Calculations on NaCaAsO₄ in #62 with r2SCAN yield an electrons per atom (filled shells, As 4s) of 0.5, a band centre from the valence band top (filled shells, As 4s) of -7.42 eV, an electrons per atom (filled shells, As 4p) of 1.2, a band centre from the valence band top (filled shells, As 4p) of -3.94 eV, an electrons per atom (filled shells, O 2p) of 5.1 and a band centre from the valence band top (filled shells, O 2p) of -1.66 eV.
Calculations on CuAuGa₄ in #123 with r2SCAN yield a plasma frequency of 7.17 eV, a rms Fermi velocity of 10.7 ×10⁵ m/s, a resistivity times mean free path of 11.0 ×10⁻¹⁶ Ω m², a lowest plasma frequency of 6.60 eV, a highest plasma frequency of 7.44 eV and a resistivity times mean free path along best axis of 10.3 ×10⁻¹⁶ Ω m².
With r²SCAN+rVV10, we obtain for C₁₄H₁₅ClN₄O in #2 an electron effective mass of 12.00 m_e.
Calculations on CaS₂O₆ in #146 with r²SCAN+rVV10 yield a bulk over shear modulus of 2.17, a longitudinal sound speed of 3.09 km/s, a transverse sound speed of 1.65 km/s, a mean sound speed of 1.84 km/s, a Debye temperature of 215 K and a minimum lattice thermal conductivity of 0.55 W/(m K).
With r²SCAN+rVV10, we obtain for KCeHg₂Br₈ in #2 a band centre from the valence band top (filled shells, Hg 5d) of -7.41 eV, an electrons per atom (filled shells, Br 4p) of 5.5 and a band centre from the valence band top (filled shells, Br 4p) of -3.07 eV.
Calculations on KSrP in #62 with r²SCAN+rVV10 yield a calculated least direct gap of 1.70 eV.
Calculations on Ni₃Pd₁₃ in #38 with r2SCAN yield a magnetisation of 0.37 T and a spin polarisation at Fermi level of -57 %.
Calculations on K3LiPu2O9 in P-3m1 with r²SCAN+U yield a magnetic moment of 0.00 μB/atom.
With r2SCAN, we obtain for Sr2ScPt3As4 in P-4m2 a mean Bader basin volume (Sr) of 18.4 Å³, a mean Bader basin volume (Sc) of 11.9 Å³, a mean Bader basin volume (Pt) of 24.3 Å³ and a mean Bader basin volume (As) of 21.6 Å³.
Calculations on DyMgPd in #189 with r2SCAN yield a reflectance (450 nm) of 47 %, a reflectance (550 nm) of 62 %, a reflectance (633 nm) of 63 % and a reflectance (650 nm) of 63 %.
Calculations on La₃Tl in #221 with r2SCAN yield an electrons per atom (filled shells, Tl 6p) of 2.1 and a band centre from the Fermi level (filled shells, Tl 6p) of -1.18 eV.
Calculations on CuMn2Br6 in Ibam with r²SCAN+U+rVV10 yield an electrons per atom (filled shells, Cu 3d) of 9.5, a band centre from the valence band top (filled shells, Cu 3d) of -2.08 eV, an electrons per atom (filled shells, Mn 3d) of 5.2, a band centre from the valence band top (filled shells, Mn 3d) of -3.30 eV, an electrons per atom (filled shells, Br 4p) of 5.5 and a band centre from the valence band top (filled shells, Br 4p) of -2.08 eV.
With HSE06, we obtain for Ca₁₀(CO₃)(PO₄)₆ in #1 a calculated least direct gap of 7.08 eV and a calculated band gap with spin-orbit coupling of 7.06 eV.
With r2SCAN, we obtain for Hf6Al7 in R-3m a formation energy of -0.49 eV/atom.
With r2SCAN, we obtain for FrK₂F₃ in #164 a hole mass (in the ab plane) of 22 m_e and a hole mass (along c) of 17 m_e.
With r2SCAN, we obtain for ScCu₆Zn₆ in #71 a formation energy of -0.17 eV/atom.